Simulation summary

Calculations on SrScS2Cl [#12] with DFT (PBEsol) yield an average volume per atom of 25.1 Å³/atom.